Simulation summary

Crystal, Symmetry, Theory, Result, measured
pyrite-type PtSb2, Pa-3, r2SCAN+rVV10, density 10.72 g/cm³; energy above competing phases -199 meV/atom; cohesive energy 4.43 eV/atom, "density 10.91 g/cm³ (geversite, from X-ray cell)"
La₂YAs₂, "P4/mbm, no. 127", r2SCAN meta-GGA, density 6.24 g/cm³; energy above competing phases 44 meV/atom; cohesive energy 4.97 eV/atom; states at Fermi level 0.78 per eV per atom, -
CdSbAs, P3m1, r2SCAN+rVV10, density 7.01 g/cm³; energy above competing phases 146 meV/atom; cohesive energy 2.35 eV/atom; states at Fermi level 0.36 per eV per atom, -
SrEr₂O₄, "Pnma, no. 62", r2SCAN+rVV10, density 8.20 g/cm³; energy above competing phases -27 meV/atom, -